| formula | space group | system | functional | remark | result |
|---|---|---|---|---|---|
| Hf5 N7 Zr2 | I4/mmm | - | v2-sregTM | - | DOS near EF (about ±0.4 eV) 0.308 states/eV per atom |
| Ca1 Ga4 | I4/mmm | Na substitutional on Ca (Na_Ca), substitution level 1/9 | PBEsol | doubtful | DOS near EF (about ±0.4 eV) 0.259 states/eV per atom |
| Mg5Zn3 | P63/mcm | - | r²SCAN+SOC | - | DOS near EF (about ±0.4 eV) 0.327 states/eV per atom |
| VMoAs4 | Cm | Sn substituting for As (next to 3 As, 2 Mo and 1 V), 1 in 24 | r²SCAN+rVV10+SOC | - | DOS near EF (about ±0.4 eV) 0.417 states/eV per atom |
| Cu1 Hf1 In1 Ni1 | F-43m | Sc substitutional on Hf (Sc_Hf), substitution level 1/8 | HSE06 | doubtful: the average over energy may be far from the value at the Fermi level itself, and can even change the other way | DOS near EF (about ±0.4 eV) 0.304 states/eV per atom |
| Rh3 W1 | P63/mmc | Ga substitutional on W (Ga_W), 16.7% Ga doping | HSE06 | - | DOS near EF (about ±0.4 eV) 0.506 states/eV per atom |
| Bi2 Rh3 S2 | I213 | Br substitutional on S (Br_S), substitution level 1/8 | r2SCAN | - | DOS near EF (about ±0.4 eV) 0.482 states/eV per atom |
| Cs2 F5 Nb1 O1 Rb1 | I4mm | Ta substitutional on Nb (Ta_Nb), substitution level 1/4 | PBEsol | doubtful: a missing or small moment may come from starting with too little spin, or none | DOS near EF (about ±0.4 eV) 0.303 states/eV per atom |
| Ag1 Ga1 Pd1 Pt1 | P4mm | - | r²SCAN+SOC | - | DOS near EF (about ±0.4 eV) 0.253 states/eV per atom |
| C3 Ga2 N3 V8 | P-3m1 | B substitutional on C (B_C) (site 1 of 2), 16.7% B doping | MS-PBEl | - | DOS near EF (about ±0.4 eV) 0.608 states/eV per atom |
| Ba1 Ca1 Ir2 N2 | P-4m2 | Sr substitutional on Ca (Sr_Ca), substitution level 1/4 | r2SCAN | - | DOS near EF (about ±0.4 eV) 0.277 states/eV per atom |
| Al3 Au2 Cu1 Hf3 | P31m | neutral Au-on-Al antisite (Au_Al), 27-atom supercell | r²SCAN+SOC | - | DOS near EF (about ±0.4 eV) 0.344 states/eV per atom |
| Ag1 Cr2 Se4 | I41/amd | - | r2SCAN | - | DOS near EF (about ±0.4 eV) 0.345 states/eV per atom; spin polarization near the Fermi level 42.19 %; largest local spin magnetic moment μ_spin 3.122 μ_B |
| Ni2 Pt1 Sn4 | R-3m | neutral Pt-on-Sn antisite (Pt_Sn) (10-fold site), 28-atom supercell | HSE06 | - | DOS near EF (about ±0.4 eV) 0.321 states/eV per atom |
| Ag2 Ca1 F8 Zn1 | C2/m | neutral Cu interstitial defect (Cu_i), 24-atom supercell | r²SCAN+D3(BJ) | - | DOS near EF (about ±0.4 eV) 0.236 states/eV per atom; spin polarization near the Fermi level -70.38 %; total spin moment per cell 3 μ_B; largest local spin magnetic moment μ_spin 0.765 μ_B |
| Ag2Cu | P4/mmm | neutral He interstitial, 24-atom cell | PBEsol | - | DOS near EF (about ±0.4 eV) 0.257 states/eV per atom |
| RuCu2O5 | C2/m | - | PBEsol | - | DOS near EF (about ±0.4 eV) 0.582 states/eV per atom |
| C1 In2 N1 V4 | P-3m1 | P substitutional on C (P_C), substitution level 1/4 | r2SCAN | - | DOS near EF (about ±0.4 eV) 0.739 states/eV per atom |
| Mo2 Si3 Ta2 W1 | C2/c | neutral W-on-Ta antisite (W_Ta), 32-atom supercell | HSE06 | - | DOS near EF (about ±0.4 eV) 0.366 states/eV per atom |
| In1 Se1 | Pmmn | - | HISS | - | DOS near EF (about ±0.4 eV) 0.104 states/eV per atom |
| Ba4 Ni1 | Fdd2 | neutral H interstitial defect (H_i), 30-atom supercell | PBEsol | - | DOS near EF (about ±0.4 eV) 0.932 states/eV per atom |
| Mn1 Mo1 Ta2 | P4/mmm | Zr substitutional on Ta (Zr_Ta), substitution level 1/16 | PBEsol | - | DOS near EF (about ±0.4 eV) 0.664 states/eV per atom |
| Br2 Cs2 I4 Ta1 | C2/m | Rb substitutional on Cs (Rb_Cs), substitution level 1/8 | HSE06 | - | DOS near EF (about ±0.4 eV) 0.340 states/eV per atom |
| CsCl-type TiRu | - | Au substitutional on Ti (Au_Ti), substitution level 1/16 | HSE06 | - | DOS near EF (about ±0.4 eV) 0.276 states/eV per atom |
| Hf1 N2 Nb1 | P-6m2 | neutral C interstitial defect (C_i), 48-atom supercell | r2SCAN | - | DOS near EF (about ±0.4 eV) 0.278 states/eV per atom |
| Ir2 Mo1 Ru4 W1 | Amm2 | neutral Ru vacancy (V_Ru) (site 2 of 3), 32-atom supercell | r²SCAN+rVV10+SOC | - | DOS near EF (about ±0.4 eV) 0.694 states/eV per atom |
| Nb3 Si2 | P4/mbm | - | optPBE-vdW | - | DOS near EF (about ±0.4 eV) 0.598 states/eV per atom |
| MnFeSn4 | I422 | - | r²SCAN+rVV10 | - | DOS near EF (about ±0.4 eV) 0.509 states/eV per atom; spin polarization near the Fermi level -19.30 %; largest local spin magnetic moment μ_spin 3.354 μ_B |
| WC-type RuB | - | - | r2SCAN | - | DOS near EF (about ±0.4 eV) 0.283 states/eV per atom |
| C6 Nb3 V2 W1 | Pm | - | OFR2 | - | DOS near EF (about ±0.4 eV) 0.454 states/eV per atom |
| In2 Ti9 Zn1 | P4/mmm | neutral Zn-on-In antisite (Zn_In), 24-atom supercell | EV93 | - | DOS near EF (about ±0.4 eV) 1.277 states/eV per atom |
| Al2 As2 B5 N5 | R3m | - | GFN1-xTB (tight binding) | - | DOS near EF (about ±0.4 eV) 0.092 states/eV per atom |